methylated amorphous SiO2 (a model of SiOCH), with 2.8 Si-CH3 and 1.4 OH per nm², carrying the product of O-H* + Ru(cymene)(chd) → O-Ru(cymene)(chd·H)*, reaction Ru(cymene)(chd·H)* + H2 → RuH(cymene)* + chd·H2, surface cell area 1.45 nm², p = 10 Pa by transition-state theory on r²SCAN+rVV10 (remark: not checked against measurements; a higher saddle may lie on the way; a lower path may exist; one patch of a glass that a learned potential made; the slab may have a lower form) -> log₁₀ of the net reaction rate per surface site (s⁻¹) at 150 °C, side reactions ignored -4.4, log₁₀ of the net reaction rate per surface site (s⁻¹) at 250 °C, side reactions ignored -2.9, log₁₀ of the net reaction rate per surface site (s⁻¹) at 350 °C, side reactions ignored -1.8, log₁₀ of the net reaction rate per surface site (s⁻¹) at 450 °C, side reactions ignored -1.0